Calculated properties

When the decomposition of SiH₂I₂* to SiHI₂* + H* over silicon-terminated TaSi₂(10-12) with preadsorbed bromine (7.9 atoms/nm²) (in-plane cell area 1.53 nm²) is calculated with rev-vdW-DF2 (remark: not checked against measurements; the surface itself rearranges; an adsorbed state may be short-lived; it may split as it lands; the layer has a lower arrangement that the search missed; may include a further rebuilding of the surface), the reaction energy with each species adsorbed separately is 0.50 eV. When a C atom (in C3H9Si; bonded to 3 H and Si, and to Cu of the surface) of reacted SiMe3Cl (split into C3H9Si (on Cu and O) and Cl (on Cu)) on bare Cu₂O(111) surface (at a coverage of 0.81/nm²) is calculated with HSE06 ΔSCF on r2SCAN+rVV10 geometries (remark: its lab check passed, but had no case like this; another termination may be more stable; the surface is metastable, as it has a lower form; includes a rearrangement of the slab; other products may be lower), the C 1s binding energy (referenced to the vacuum level of the adsorbate-free surface, calibrated to one measured line) is 289.81 eV. We ran r2SCAN+rVV10 on a free-standing (001) film of 6 cation layers cut from antipolar orthorhombic (Pbca) HfO2 (indexed on a 10.0 × 5.2 × 5.0 Å cell, bare, doped with 2 N for O and 1 O vacancy per 52 Å² cell, dopants in the outermost cation layer) (remark: not checked against measurements) and found that its ⟨N_cat⟩ of N is 4, its avg. bond length (N) is 2.115 Å, its average Bader charge on the nitrogen atoms is -1.67 e, its smallest nitrogen–nitrogen spacing is 2.65 Å, its minimum N–oxygen vacancy separation is 2.02 Å and its mean bond-vector change far from the dopant atoms is 0.00 Å. When the homogeneous gas reaction Nb(CH₃)₃Cl₂ + O → Nb(CH₂)(CH₃)₂Cl₂ + OH (abstraction by O) is calculated with transition-state theory with Eckart tunneling on PBE0-D3(BJ)//ωB97X-D3(BJ) (remark: not checked against measurements; the pair may be trapped as a complex), the log10 of the high-pressure-limit rate constant (cm³ molecule⁻¹ s⁻¹) at 100 °C is -11.4, the log10 of the high-pressure-limit rate constant (cm³ molecule⁻¹ s⁻¹) at 200 °C is -11.3, the log10 of the high-pressure-limit rate constant (cm³ molecule⁻¹ s⁻¹) at 300 °C is -11.2 and the log10 of the high-pressure-limit rate constant (cm³ molecule⁻¹ s⁻¹) at 400 °C is -11.1. When the reaction Ni(CH2CHCH2)(Cp)* → Ni(Cp)* + CH2CHCH2* on Ni-terminated δ-Ni2Si(100) (axes b < a < c) precovered with 22.9 Ni per nm² (1.05 nm² cell) is calculated with optB88-vdW//rev-vdW-DF2 (remark: the same calculation in rev-vdW-DF2 missed its lab check on clean surfaces' barriers; an adsorbate's ring lies on the surface, and has nearly left its metal; an adsorbed state may be short-lived; the barrier may be too high, as the path starts above the reactants' lowest state; the program warned about an electronic state; no saddle was found on the path), the activation energy along the proposed path, from the adsorbed reactant is 0.24 eV. When the Al_Ga–Zn_Ga pair in wurtzite gallium(III) nitride (space group P6₃mc) (charge 0, spin 1/2, about C1 symmetry, nucleus: N with 3 Ga at 1.91 to 1.95 Å and 1 Zn at 1.98 Å, 3.34 Å from the atom with the most spin) is calculated with HSE06, the isotropic part of the nitrogen-14 hyperfine tensor is 1.86 MHz, the axial part b of the ¹⁴N hyperfine interaction (A∥ = a_iso + 2b) is 2.82 MHz, the spin density integrated over the atom's Voronoi cell is 0.051 electrons, the net s-electron spin within the atom's projector augmented-wave sphere is 0.001 electrons and the net p-electron spin within the atom's projector augmented-wave sphere is 0.038 electrons. We ran LAK on r2SCAN geometries on Zn2SnO4 (P4122) with Si on 6.25% of the Zn sites (1.5×10²¹ cm⁻³) (periodic array of neutral dopants, site beside 4 O, at the undoped r2SCAN lattice, site symmetry 2, no spin-orbit coupling) (remark: not checked against measurements; another form is close in energy, and other methods may prefer it) and found that its M_rms·V_cell for dopant scattering of electrons (q = 0.81 Å⁻¹, states 1.69 eV from Ec) is 3 eV Å³. We ran r2SCAN on Se on O's site in wurtzite BeO (space group P63mc) and found that its unpaired-electron count n_unp at a net charge of +6 is 0.0, its unpaired-electron count n_unp at a net charge of +4 is 0.0, its unpaired-electron count n_unp at a net charge of +3 is 1, its unpaired-electron count n_unp at a net charge of +2 is 0.0, its unpaired-electron count n_unp at a net charge of +1 is 1 and its unpaired-electron count n_unp at a net charge of 0 is 0.0. When the etch step (*O)Si(CH3)3 + HF(g) + H2O(g) → *OH + H2O(g) + SiF(CH3)3(g) (HF breaking the last Si-O back bond, with H2O as the proton's relay) on α-cristobalite SiO2(101) with 2.4 OSiMe3 and 2.4 OH per nm² (1.63 nm² cell) is calculated with transition-state theory on ωB97M-V//r2SCAN+rVV10 (remark: r2SCAN+rVV10 missed its lab check on barriers), the log10 k_ads→TS (s⁻¹) at 25 °C, adsorbed state as reactant is -16.8, the log10 k_ads→TS (s⁻¹) at 250 °C, adsorbed state as reactant is -4.6 and the log10 k_ads→TS (s⁻¹) at 600 °C, adsorbed state as reactant is 1.9. When N vacancy close to the GaN(1-100)/Si₃N₄ interface (a-Si₃N₄ side, 4.1 Å from interface 2, site with 3 Si nearest neighbors) is calculated with HSE06 (remark: one site in one model), the net spin polarization N↑ − N↓ in charge state -1 is 0.00 Bohr magnetons and the shortest Si-Si distance across the vacancy in charge state -1 is 2.40 Å. We ran RPBE//rev-vdW-DF2 on the decomposition of IrCl(CO)₃* to Ir(CO)₃* + Cl* over Al/Ir-terminated IrAl(110) in the presence of preadsorbed atomic hydrogen (7.8 atoms/nm²) (in-plane cell area 1.02 nm²) (remark: a bond is so stretched that an adsorbate may be little more than its pieces; an adsorbed state may be short-lived) and found that its barrier height from the adsorbed reactant to the transition state is 0.17 eV. When an In atom (with a share of the trapped electrons; neighbours O at 2.17, 2.25, 2.30, 2.32 and 2.45 Å; nearest metal Zn at 2.79 Å; 3.53 Å from the defect) at interstitial H (charge -1; as a hydroxyl; nearest metals Zn at 2.4 Å, In at 2.6 Å, In at 2.6 Å, In at 2.7 Å and In at 2.9 Å) in amorphous In-Zn oxide (In:Zn = 5:1) is calculated with LAK ΔSCF on r2SCAN geometries (remark: not checked against measurements; a learned potential made the glass; metals trap two of the electrons, and in HSE06 such forms are almost never as stable as charge +1; includes a lasting rearrangement of the glass; without the cell's charged background, about 0.2 eV higher per unit of positive charge), the In 3d BE shift vs. mean In BE of the defect-free film is -0.18 eV. We ran rev-vdW-DF2 on the band of the wag of NH2 bonded to Hf and Si (mixed with the twist of NH2 bonded to Hf and Si; the higher in wavenumber of 2 such; one mode per cell) at the reacting site before the step N-HfCl2(NH2)* + NH3 → N-HfCl(NH2)2* + HCl (earlier: HfCl4 binds at N-H and loses Cl as HCl, then NH3 replaces the grafted group's Cl with NH2, releasing HCl) on (0001)-oriented β-Si₃N₄ with 6.0 NH₂ and 6.0 NH surface species per nm² (in-plane cell area of 1.5 nm²) (remark: not checked against measurements) and found that its IIR per cell (E ⊥ surface) is 16 km/mol. We ran r2SCAN+rVV10 on interstitial Cu inside the layer in free-standing monolayer 1T-PtSe2 (remark: the same atoms are lower as another defect; not checked against measurements) and found that its binding energy of the free neutral atom to the sheet (positive if bound) is 1.89 eV. We ran PBEsol ΔSCF on HSE06 geometries on a C atom (bonded to 1 H at 1.10 Å and 3 Si at 1.90 to 2.15 Å; 2.2 Å from the defect's centre; 0.9 Å into the amorphous SiO2 from the interface at the Si face (0001) of 4H-SiC) at an O vacancy (charge +1; spin moment 1 μB; 2.0 Å into the amorphous SiO2 from the interface at the Si face (0001) of 4H-SiC) in a stack of nitrogen-containing SiO₂ on the ±(0001) surfaces of 4H-SiC (remark: atoms' shifts narrowly missed their lab check; one small model of the interface; the mean of any spin-split line; atoms move off their sites; the carrier is trapped on other atoms nearby) and found that its ΔBE (C 1s, same atom, with defect minus without) is 0.34 eV. When interstitial Cl near the interface of Si4O5N2 on Si(001) (0.1 Å into the Si from interface 2, bonded to 1 Si at charge +1, bonded to 1 Si at charge -1) is calculated with TASK (remark: one site in one model; shallow levels aren't counted; includes a wider rearrangement of the stack; the defect moves or rebonds away from this site), the stable charge state at the Si VBM is 1 e and the equilibrium charge state at EF = EC in Si is -1 e. We ran PBEsol ΔSCF on r2SCAN+rVV10 geometries on a surface Ru atom (bonded to 9 Ru, and to Cl of the adsorbate; level with the adsorbate-free surface's top heavy atom; one of 5 alike) beside the adsorbed product of the step SiCl4 → SiCl3* + Cl* on bare Ru(0001) (coverage 0.99 per nm²) (remark: its lab check passed, but had no case like this; the product may have lower forms) and found that its EB(Ru 3d5/2) (EF = 0, calibrated to one experimental line) is 279.77 eV and its XPS chemical shift of Ru 3d5/2 from the substrate component is -0.22 eV. We ran PBEsol on indium(III) phosphide (space group P6₃mc) (wurtzite, (0001)[1-100] shear, all other stress components relaxed) and found that its shear stress (true) at 1.4% applied shear strain is 0.36 GPa, its shear stress (true) at 3.5% applied shear strain is 0.92 GPa, its shear stress (true) at 7% applied shear strain is 1.81 GPa, its shear stress (true) at 10.5% applied shear strain is 2.64 GPa, its shear stress (true) at 14% applied shear strain is 3.36 GPa and its shear stress (true) at 17.5% applied shear strain is 3.97 GPa. When an O atom (of a hydroxyl; neighbours Ga at 1.88 Å (which has 3 O), Ga at 1.90 Å (4 O); H at 1.013 Å; 1.01 Å from the defect) at an O vacancy holding two H (charge +2; as one H on metal and a hydroxyl; the missing O was bonded to 1 In and 2 Ga; nearest metals Ga at 1.8 Å, Ga at 1.9 Å, In at 2.5 Å, Ga at 3.2 Å and Ga at 3.6 Å) in amorphous InGaO_x (In/Ga = 1/5) is calculated with r2SCAN (remark: such values missed their lab check; a learned potential made the glass), the electric quadrupole coupling constant C_Q of the O-17 nucleus is 6.38 MHz and the quadrupolar asymmetry is 0.31. We ran r2SCAN+rVV10//rev-vdW-DF2 on the elementary step CH₂CHCH₂O* + * → CH₂CHCH₂* + O* on Ni(111) (remark: the same calculation in rev-vdW-DF2 missed its lab check) and found that its barrier height from the adsorbed reactant to the transition state is 0.66 eV. When a free-standing 0.21 nm thick (110) film of AuAl2 (space group Fm-3m) (1 atomic layer, 300 K, current along [1-10]) is calculated with PBEsol + non-self-consistent spin-orbit coupling on rescaled r2SCAN geometries (remark: not checked against measurements), the ballistic conductance per unit width G/W is 3.65 G₀/nm, the Sharvin conductance per unit area is 1.33 ×10¹⁵ S/m², the (G_bal/A)/(G_bal/A)_bulk is 2.00 and the fraction of bulk conductivity at the same constant scattering time is 1.41. We ran CCSD(T)//ωB97X-D3(BJ) on the gas-phase ion-pair formation e⁻ + WCl4(OH) → WCl3(OH)⁺ + Cl⁻ + e⁻ (remark: not checked against measurements) and found that its 0 K thermochemical limit for the reaction is 7.32 eV. We ran HISS + one-dimensional multiphonon theory with HSE06 coupling on Na on Ga's site in beta-Ga2O3 (space group C2/m) (on the Ga site with 6 O neighbours at a mean 2.00 Å, net spin 1 μB at charge +1 and 0 μB at charge 0) (remark: the host also self-traps holes; from an extrapolated curve; near or past the s-wave limit, so it only shows fast capture; such values missed their lab check badly, and real capture can be far faster) and found that its direct non-radiative multiphonon capture cross-section for holes at room temperature, defect initially in charge state 0 is 2.1e-14 cm². We ran r2SCAN on a Zn atom (bonded to 3 O and 1 H; to 4 O without the defect; 1.65 Å from the defect) at an O vacancy holding one H (charge +1; as H on metal; the missing O was bonded to 3 Zn; nearest metals Zn at 1.7 Å, Zn at 1.8 Å, Zn at 2.7 Å, Zn at 2.9 Å and Zn at 3.2 Å) in amorphous InZnO_x (In/Zn = 1/2) (remark: not checked against measurements; a learned potential made the glass; without the cell's charged background, about 0.2 eV higher per unit of positive charge; with the core hole its sign may differ) and found that its initial-state Zn 1s core-level shift (CLS) from the mean Zn binding energy in the defect-free film is 0.65 eV and its initial-state Zn 1s core-level binding energy shift relative to the same atom in the defect-free structure is 0.73 eV. We ran r2SCAN on a Zn atom (bonded to 4 O; 3.87 Å from the defect) at interstitial H (charge +1; as a hydroxyl; nearest metals Zn at 2.4 Å, Zn at 2.5 Å, Zn at 2.7 Å, In at 2.8 Å and Zn at 3.0 Å) in amorphous In-Zn oxide (In:Zn = 1:3) (remark: not checked against measurements; a learned potential made the glass; without the cell's charged background, about 0.2 eV higher per unit of positive charge; with the core hole its sign may differ) and found that its initial-state Zn 1s core-level shift (CLS) from the mean Zn binding energy in the defect-free film is -0.20 eV and its initial-state Zn 1s core-level binding energy shift relative to the same atom in the defect-free structure is 0.04 eV. When NbH₂Cl₃ + H₂ → NbH₃Cl₂ + HCl (gas-phase protonolysis) is calculated with transition-state theory with Eckart tunneling on ωB97M-V//ωB97X-D3(BJ) (remark: this method missed its lab check on rates), the log10 of the high-pressure-limit rate constant (cm³ molecule⁻¹ s⁻¹) at 100 °C is -29.1, the log10 of the high-pressure-limit rate constant (cm³ molecule⁻¹ s⁻¹) at 200 °C is -25.6, the log10 of the high-pressure-limit rate constant (cm³ molecule⁻¹ s⁻¹) at 300 °C is -23.2 and the log10 of the high-pressure-limit rate constant (cm³ molecule⁻¹ s⁻¹) at 400 °C is -21.6. We ran ωB97M-V//ωB97X-D3(BJ) on the bimolecular gas-phase addition step GeH₄ + MoO₂Cl₂ → Mo(GeH₃O)(OH)Cl₂ (remark: not checked against measurements) and found that its enthalpy change of the reaction at 298 K is -40.3 kJ mol⁻¹, its reaction free energy ΔG at 100 °C and 1 bar is 1.2 kJ mol⁻¹, its reaction free energy ΔG at 200 °C and 1 bar is 13.2 kJ mol⁻¹, its reaction free energy ΔG at 300 °C and 1 bar is 24.9 kJ mol⁻¹ and its reaction free energy ΔG at 400 °C and 1 bar is 36.6 kJ mol⁻¹. When an O atom (bonded to 1 In, 1 Ga and 2 Zn; 3.15 Å from the defect) at an O vacancy (charge +2; the missing O was bonded to 3 In and 1 Zn; nearest metals In at 2.2 Å, Zn at 2.4 Å, In at 2.4 Å, In at 2.5 Å and Zn at 2.8 Å) in amorphous mixed oxide of indium, gallium and zinc in the atomic proportions 2:1:3 is calculated with r2SCAN (remark: such values missed their lab check; a learned potential made the glass), the electric quadrupole coupling constant C_Q of the O-17 nucleus is 3.12 MHz and the quadrupolar asymmetry is 0.70. We ran HSE06 on r2SCAN geometries on an O atom (bonded to 3 In and 1 Zn; to 2 In and 1 Zn without the defect; 3.60 Å from the defect) at interstitial H (charge -1; as a hydroxyl; nearest metals Zn at 2.3 Å, In at 2.5 Å, In at 2.7 Å, In at 2.8 Å and In at 2.9 Å) in amorphous InZnO_x (In/Zn = 2/1) (remark: such values missed their lab check; a learned potential made the glass; it may ionize in a larger cell; metals trap two of the electrons, and in HSE06 such forms are almost never as stable as charge +1) and found that its electric quadrupole coupling constant C_Q of the O-17 nucleus is -3.23 MHz. When Pt_Si in zinc blende GeSi (space group F-43m) is calculated with DD-RSH-CAM (remark: unreliable, as a larger cell changes the relaxation energy greatly), the E_rel (h⁺ capture at q = -1) is 0.12 eV. We ran RPBE//r2SCAN+rVV10 on the reaction O-H* + Si2Cl6 → O-Si(SiCl3)Cl2* + HCl (first ligand exchange; SiCl3 = trichlorosilyl) on AlN(10-10), with one OH on each top Al and one H on each top N (0.93 nm² cell) (remark: r2SCAN+rVV10 missed its lab check on barriers; a barrierless path may exist; a lower path may exist) and found that its activation barrier, largest rise from a minimum to a saddle is 0.40 eV, its relative energy of the transition state (zero = separated reactants) is 1.17 eV, its reverse barrier (largest rise from a minimum to a saddle) is 0.61 eV and its overall activation energy, largest rise from any state to a later one, with desorption included is 1.17 eV. We ran harmonic transition-state theory on optB88-vdW//rev-vdW-DF2 on the reaction cyclo[CH(SiCl)CHCHCHCH]* → cyclo[CH(Si)CHCHCHCH]* + Cl* on Ni/Si-terminated NiSi(010) (axes b < a < c) (remark: the same calculation in rev-vdW-DF2 missed its lab check on barriers) and found that its log10 of the reverse rate constant in s⁻¹ at 300 °C, per site at unit coverages is 9.4.